At the r2SCAN + SOC level, PtIn6Ga2O8 (Fm-3m) shows a VB spin splitting of 0.00 meV, a k-linear spin-splitting coefficient of the valence band of 0.00 eV Å, a conduction-band spin splitting of 0.00 meV and a SOC-induced spin-splitting parameter α (conduction band) of 0.00 eV Å.

According to r2SCAN + SOC, NaIn2PaBr8 (P2/m) has a VB spin splitting of 0.00 meV, a k-linear spin-splitting coefficient of the valence band of 0.00 eV Å, a conduction-band spin splitting of 0.00 meV and a SOC-induced spin-splitting parameter α (conduction band) of 0.00 eV Å.